Simulation summary

1. rhombohedral ordered Ca0.5Ba0.5S (11-20) surface in R-3m, #166, film 8.5 angstroms in thickness: HSE06@PBE EA 1.58 eV
2. rhombohedral ordered Zr0.5Ti0.5N (11-20) surface in R-3m, #166, film 7.7 angstroms in thickness: CHGNet 0.3.0 (machine-learned potential) specific surface energy 1.25 J/m²